Within r²SCAN, RuGaO$_{4}$ in P2$_{1}$/c is found to have a mass density of 6.29 g/cm3, a signed distance to the hull of all other phases (positive above) of 5 meV atom⁻¹ and a cohesive energy E$_{c}$ of 4.88 eV/atom.
ordered Sc$_{0.25}$Al$_{0.75}$N in P6$_{3}$mc was studied in r²SCAN, where its mass density equals 3.34 g/cm3 and its cohesive energy E$_{c}$ equals 5.89 eV/atom.
MgGa2Ge2 in P-3m1 was studied in r2SCAN+rVV10, where its mass density equals 5.19 g/cm3, its signed distance to the hull of all other phases (positive above) equals 73 meV atom⁻¹, its cohesive energy E$_{c}$ equals 3.23 eV/atom and its density of states at the Fermi energy equals 0.24 per eV per atom.
Zr$_{2}$MgTe$_{3}$ in R3m was studied in r²SCAN, where its mass density equals 6.56 g/cm3, its cohesive energy E$_{c}$ equals 4.26 eV/atom and its density of states at the Fermi energy equals 0.093 per eV per atom.
Within r2SCAN+rVV10, NiNbSrLi$_{2}$Na$_{3}$As$_{4}$ in Pm is found to have a mass density of 4.00 g/cm3, a signed distance to the hull of all other phases (positive above) of 123 meV atom⁻¹ and a cohesive energy E$_{c}$ of 3.37 eV/atom.
Within r²SCAN, MoMg$_{3}$O$_{6}$ in R$\bar{3}$ is found to have a mass density of 4.07 g/cm3, a signed distance to the hull of all other phases (positive above) of 61 meV atom⁻¹ and a cohesive energy E$_{c}$ of 5.40 eV/atom.
HfTe in P$\bar{6}$m2 was studied in r2SCAN+rVV10, where its mass density equals 10.98 g/cm3, its signed distance to the hull of all other phases (positive above) equals 8 meV atom⁻¹, its cohesive energy E$_{c}$ equals 5.40 eV/atom and its density of states at the Fermi energy equals 0.09 per eV per atom.
Within r²SCAN, Mn$_{3}$Ge in Cmcm is found to have a mass density of 6.57 g/cm3, a signed distance to the hull of all other phases (positive above) of 38 meV atom⁻¹, a cohesive energy E$_{c}$ of 3.51 eV/atom and a density of states at the Fermi energy of 0.47 per eV per atom.
Within r2SCAN+rVV10, Ti3Ru3AsP2 in P-62c is found to have a mass density of 7.73 g/cm3, a cohesive energy E$_{c}$ of 6.01 eV/atom and a density of states at the Fermi energy of 0.838 per eV per atom.
HfTi5O6 in P-62m was studied in r²SCAN, where its mass density equals 6.72 g/cm3, its signed distance to the hull of all other phases (positive above) equals 61 meV atom⁻¹, its cohesive energy E$_{c}$ equals 6.69 eV/atom and its density of states at the Fermi energy equals 0.08 per eV per atom.
Within r²SCAN, Tl$_{4}$Ir$_{7}$Pr$_{23}$ in P6$_{3}$mc is found to have a mass density of 8.87 g/cm3, a signed distance to the hull of all other phases (positive above) of 5 meV atom⁻¹ and a density of states at the Fermi energy of 0.86 per eV per atom.
Within r²SCAN, Ti2CSe in P63/mmc is found to have a mass density of 5.78 g/cm3, a signed distance to the hull of all other phases (positive above) of -72 meV atom⁻¹, a cohesive energy E$_{c}$ of 6.09 eV/atom and a density of states at the Fermi energy of 0.28 per eV per atom.
Within GGA-PBEsol, In$_{3}$Ac in Pm$\bar{3}$m is found to have a mass density of 8.38 g/cm3, a signed distance to the hull of all other phases (positive above) of 54 meV atom⁻¹ and a density of states at the Fermi energy of 0.57 per eV per atom.
Within r²SCAN, ordered Ge$_{0.8}$Si$_{0.2}$ in P4$_{1}$2$_{1}$2 is found to have a mass density of 4.68 g/cm3, a signed distance to the hull of all other phases (positive above) of 54 meV atom⁻¹ and a cohesive energy E$_{c}$ of 3.98 eV/atom.
Within r2SCAN+rVV10, Zn$_{2}$CuYTe$_{4}$ in R3m is found to have a mass density of 5.90 g/cm3, a signed distance to the hull of all other phases (positive above) of 21 meV atom⁻¹ and a cohesive energy E$_{c}$ of 3.52 eV/atom.
InMg$_{2}$BiTe$_{2}$ in P3m1 was studied in r2SCAN+rVV10, where its mass density equals 4.96 g/cm3 and its cohesive energy E$_{c}$ equals 2.96 eV/atom.
Within r2SCAN+rVV10, PdMgO$_{3}$ in P$\bar{3}$1c is found to have a mass density of 5.65 g/cm3, a signed distance to the hull of all other phases (positive above) of 58 meV atom⁻¹ and a cohesive energy E$_{c}$ of 4.46 eV/atom.
ZrCuTlS$_{3}$ in Cmcm was studied in r²SCAN, where its mass density equals 5.81 g/cm3, its signed distance to the hull of all other phases (positive above) equals -29 meV atom⁻¹ and its cohesive energy E$_{c}$ equals 4.59 eV/atom.
Within r2SCAN+rVV10, Te$_{3}$Se in P3m1 is found to have a mass density of 6.21 g/cm3, a signed distance to the hull of all other phases (positive above) of 61 meV atom⁻¹ and a cohesive energy E$_{c}$ of 2.51 eV/atom.
Te5S in C2 was studied in r2SCAN+rVV10, where its mass density equals 5.68 g/cm3, its signed distance to the hull of all other phases (positive above) equals 25 meV atom⁻¹ and its cohesive energy E$_{c}$ equals 2.57 eV/atom.
MgCd3Te4 in Amm2 was studied in r2SCAN+rVV10, where its mass density equals 5.28 g/cm3, its signed distance to the hull of all other phases (positive above) equals 2 meV atom⁻¹ and its cohesive energy E$_{c}$ equals 2.62 eV/atom.
K3TeSeSBr in Pm was studied in r²SCAN, where its mass density equals 3.00 g/cm3, its signed distance to the hull of all other phases (positive above) equals 53 meV atom⁻¹ and its cohesive energy E$_{c}$ equals 2.87 eV/atom.
Within r²SCAN, MnNiAs in P4/nmm is found to have a mass density of 7.48 g/cm3, a signed distance to the hull of all other phases (positive above) of 10 meV atom⁻¹, a cohesive energy E$_{c}$ of 3.99 eV/atom and a density of states at the Fermi energy of 0.51 per eV per atom.
Within r²SCAN, La$_{4}$O$_{2}$NTe$_{2}$F in C222 is found to have a mass density of 6.36 g/cm3, a signed distance to the hull of all other phases (positive above) of 6 meV atom⁻¹ and a cohesive energy E$_{c}$ of 6.13 eV/atom.